Within r2SCAN, a Ni6YSi6(0 0 1) slab (P-4b2) (outermost layer Y, subsurface 2 Si) is found to have a work function of 3.07 eV.
an InAuZr(3 1 1) slab (F-43m) (outermost layer half a plane of Au, subsurface Zr) was studied in r2SCAN, where its work function equals 3.40 eV.